Pb3Si4C3Ge4 (R3m) (using the Sn3Si4C3Ge4 cell parameters) was studied in rVV10, where its calculated band gap equals 0.00 eV.

Li2NbBiO6 (R3) was studied in mBJ, where its calculated band gap equals 2.50 eV.

MgGeO2 (P4mm) (at 1.5 GPa) was studied in HSE06@PBE, where its calculated band gap equals 2.10 eV.

Within optB86b-vdW, SnPtS2Te2 (P2/m) (-1.5% (001) biaxial strain) is found to have a calculated band gap of 0.00 eV.

C14 YMg2 (P63/mmc) was studied in LAK, where its calculated band gap equals 0.00 eV.

Within RPBE, a sheet of Ni2SeTe is found to have a calculated band gap of 0.00 eV.

Ag3AuIn4N4I4 (C2) (+1.2% uniaxial strain along [010]) was studied in GGA-PBE, where its calculated band gap equals 0.00 eV.

Within HSE06@PBE, ordered Sn0.25Si0.75O2 (C2/m) (under uniaxial strain of -3% in the [010] direction, other dimensions fixed) is found to have a calculated band gap of 5.93 eV.

Within HSE, cubic thallous bromide (Pm-3m) is found to have a calculated band gap of 2.72 eV. In the lab, TlBr (Pm-3m) shows a band gap of 2.7 eV.

Within HSE06@PBE, ordered AgCl0.5Br0.5 (Imma) is found to have a calculated band gap of 1.96 eV.

rock-salt zirconium mononitride (+1.2% (001) biaxial strain) was studied in WC, where its calculated band gap equals 0.00 eV. Experiment gives unstrained ZrN (NaCl type, Fm-3m) a band gap of 0 eV (a metal, no gap).

ordered CsTlBr1.5Cl1.5 (Fmm2) (uniaxial strain ε = +0.8% along [010]) was studied in r2SCAN0, where its calculated band gap equals 2.19 eV.

Within GGA-PBEsol, ordered Hf0.4Zr0.6C (R-3m) (uniaxial strain ε = -1% along [1-100]) is found to have a calculated band gap of 0.00 eV.

Within HSE, boron nitride (P-6m2) is found to have a calculated band gap of 0.00 eV. In experiments on BN (phase not stated), the band gap is 5.9 eV (298 K).

Zr2Ti2CoPt (C2/m) (+2% biaxial strain in the (100) plane, other dimensions held) was studied in GGA-PBEsol, where its calculated band gap equals 0.00 eV.

MgCd2Te3 (P3m1) was studied in HSE06@PBE, where its calculated band gap equals 1.81 eV.

PtNi3Ge4 (Pm) (-0.5% (100) biaxial strain) was studied in PW91, where its calculated band gap equals 0.00 eV.

AsTe (Fm-3m) (uniaxial strain ε = +2.4% along [111]) was studied in r²SCAN, where its calculated band gap equals 0.00 eV.

Within r²SCAN, Fe3Co2Pt (P-3m1) is found to have a calculated band gap of 0.00 eV.

Within LDA, ordered Mn2Ga0.5Al0.5B2 (C2/m) (biaxially strained by +1.5% in the (010) plane, cell otherwise fixed) is found to have a calculated band gap of 0.00 eV.

ordered Cd0.5Hg0.25Zn0.25S (P3m1) (-1.6% (0001) biaxial strain) was studied in TPSS, where its calculated band gap equals 0.78 eV.

1T-tin(IV) selenide (P-3m1) was studied in PBE+D3, where its calculated band gap equals 0.32 eV. Experiment gives it a band gap of 0.97 eV (CdI2 type, single crystal, 300 K, indirect, forbidden transitions, optical absorption edge).

ordered Ge0.625Si0.375 (P3m1) (under uniaxial strain of +3.6% in the [1-100] direction, other dimensions fixed) was studied in PBE0 (remark: doubtful: the step to a band edge, which was taken from another method's bands, may not hold here), where its calculated band gap equals 0.00 eV.

Within HSE, Ga2CS (R3m) is found to have a calculated band gap of 1.67 eV.